Calculated properties

crystal; space group; case; method; remark; ε(0/-) − E_v [eV]; E_c − ε(0/-) [eV]
Ba2OTe; P4/nmm; substitutional K impurity at the Ba site, Wyckoff site 2a, x = 0.75, y = 0.25, z = 0; r2SCAN+rVV10 with HSE06 band edges; further charges may be stable; 0.25; 2.36